Ge substituting for Nb in 1T-NbS2 (P-3m1) (1 in 9) was studied in PET-OMat-S (machine-learned potential) (remark: doubtful: it includes the strain energy of another functional's geometry), where its substitution energy equals 2.53 eV.
Ge incorporated on the Ga sublattice (GeGa) (next to 2 Ga, 6 Zn and 4 Zr) in intermetallic Zr<sub>2</sub>Zn<sub>3</sub>Ga<sub>3</sub> (Pmmm) (1 in every 12 substituted) was studied in hybrid DFT (HSE06), where its substitution energy equals 0.22 eV.
Within DFT (PBEsol), As substituting for Sn in ZrCuSn (P-6m2) (1 in 12) is found to have a substitution energy of -0.34 eV.
Within DFT (PBEsol), Co incorporated on the Fe sublattice (CoFe) (next to 4 Hf and 4 Zr) in ordered Hf<sub>0.75</sub>Zr<sub>0.25</sub>Fe (P4/mmm) (1 in every 16 substituted) is found to have a substitution energy of -0.05 eV.
N incorporated on the S sublattice (NS) (site 3 of 5) in ordered Zr<sub>0.6</sub>Ti<sub>0.4</sub>S<sub>2</sub> (P-1) (1 in every 20 substituted) was studied in MS-B86bl (remark: doubtful: it includes the strain energy of another functional's geometry), where its substitution energy equals 1.68 eV.
Rb incorporated on the Ba sublattice (RbBa) (site 2 of 2) in barium bismuth oxide Ba<sub>2</sub>Bi<sub>2</sub>O<sub>7</sub> (Imma) (1 in every 8 substituted) was studied in DFT (r2SCAN), where its substitution energy equals 5.00 eV.
Within HSE06+D3(BJ), As substituting for Se (site 2 of 7) in Hf2Zr2SSe7 (P3m1) (1 in 28) (remark: doubtful: it includes the strain energy of another functional's geometry) is found to have a substitution energy of 2.49 eV.
Cr incorporated on the Ag sublattice (CrAg) in chalcopyrite AgAlTe<sub>2</sub> (1 in every 8 substituted) was studied in r²SCAN+rVV10, where its substitution energy equals 0.47 eV.
Within optB88-vdW, P incorporated on the N sublattice (PN) in Hf<sub>6</sub>N<sub>2</sub>O (P-31m) (1 in every 6 substituted) (remark: doubtful: it includes the strain energy of another functional's geometry) is found to have a substitution energy of 2.58 eV.
Co incorporated on the Pt sublattice (CoPt) in intermetallic LaIrPtGa<sub>2</sub> (Cmme) (1 in every 6 substituted) was studied in DFT (PBEsol), where its substitution energy equals 1.64 eV.
C incorporated on the N sublattice (CN) in zirconium gallium nitride Zr<sub>3</sub>GaN (Cmcm) (1 in every 6 substituted) was studied in DFT (r2SCAN), where its substitution energy equals 1.90 eV.
Within PET-OMAD-S (machine-learned potential), Au incorporated on the Zn sublattice (AuZn) in intermetallic MoZn<sub>6</sub> (Fm-3m) (1 in every 24 substituted) is found to have a substitution energy of 0.18 eV.